{"formula": "SrMgAg₂Sn₂", "sg": "P3̄m1", "xc": "r2SCAN", "ε_1 at 633 nm": 3.6, "absorptive part ε_2 of the complex permittivity for 633 nm light": 9.8}